First-principles data

When a neutral Al vacancy defect in Y₃MnAl₃Ge₂ (space group P6̄2m) (27 atoms/cell) is calculated with PBEsol+DMFT (remark: not the ground state), the max. long-lived d moment (PM state) is 2.854 μB and the largest instantaneous d-shell magnetic moment is 3.151 μB.
When Au₃Cu₂ (space group I4/mmm) is calculated with WC (remark: doubtful: it includes the strain energy of another functional's geometry), the formation energy is 0.0 eV/atom.
We ran PET-OMat-S (machine-learned potential) on a neutral Hg vacancy defect in ZrHgS₂ (space group R3̄m) (relative to the pure elements, supercell of 28 atoms) (remark: doubtful: it relaxed to a cell whose proportions differ from the given one's by over 8%) and found that its E_f is 0.1 eV.
We ran DFT-HSE06 on the (101̄1) Mg₂In₇ surface (space group P3̄1m) (8.4 Å thick) and found that its calculated band gap is 0.0 eV.
We ran revTPSS on a neutral K vacancy defect in KNaS (space group P4/nmm) (relative to the pure elements, supercell of 24 atoms) (remark: doubtful: it includes the strain energy of another functional's geometry) and found that its E_f is 3.0 eV.
When HfTaSi (space group I4/mmm) is calculated with r2SCAN+rVV10 (remark: doubtful: it includes the strain energy of another functional's geometry), the formation energy is -0.7 eV/atom.
We ran PET-OMAD-S (machine-learned potential) on In₃LaY₂Ga₃ (space group Amm2) and found that its compression modulus is 64 GPa.
We ran DFT-PBEsol on As substituting for Mn (11-fold site) in Mn2Ge (space group P63/mmc) (1 in 24) (remark: doubtful) and found that its total magnetic moment per cell is 46.69 μB.
We ran DFT-HSE06 on the (110) Mn₂Ag₂AsS₆ surface (space group C2/m) (10.1 Å thick) (remark: not the ground state) and found that its magnetic moment is 0.6 μB/atom.
When CuAu-type copper indium sulfide is calculated with vdW-DF3-opt1, the elastic stiffness constant C33 is 94.71 GPa, the elastic stiffness constant C44 is 34.06 GPa and the Hill-averaged Poisson ratio is 0.350.
We ran MS-PBEl on SrPdGa2Si (space group C2) and found that its volume per atom is 20 Å³/atom.
We ran PET-OMAD-S (machine-learned potential) on BaYBi (space group I4/mmm) and found that its volume per atom is 36 Å³/atom.
When a Re dopant on a Si site (site 2 of 2) in SiSe₂ (silicon diselenide) (space group P2₁/c) (substitution level 1/8) is calculated with vdW-DF-cx, the calculated occupied-unoccupied gap is 0.278 eV.
We ran SG4 on a neutral Bi vacancy defect in Ti₃Bi (space group Pm3̄n) (32 atoms/cell) and found that its electronic DOS in a window of about ±0.4 eV centered on the Fermi energy is 1.633 states/eV per atom.
We ran DFT-r2SCAN on the (101) surface of Mg2TiAu3 (space group P4/mmm) (9.1 Å film) and found that its workfunction is 3.9 eV.
When a Bi dopant on a Pt site (site 1 of 3) in PtS (platinum(II) sulfide) (space group P4₂/m) (with 12.5% bismuth) is calculated with DFT-r2SCAN, the unit cell dimension a is 6.574 Å, the c lattice constant is 6.731 Å, the avg. dopant–NN distance (4 neighbors) is 2.690 Å and the change in average atomic volume is 5.537 %.